Simulation summary

Task: estimate the PBE+D3(BJ) result for ordered In1.5Al0.5O3 (Cm) (remark: doubtful: it includes the strain energy of another functional's geometry).
Answer: heat of formation -1.9 eV atom⁻¹

Task: estimate the PBE result for Ta4W2CN5 (Pm).
Answer: heat of formation -0.8 eV atom⁻¹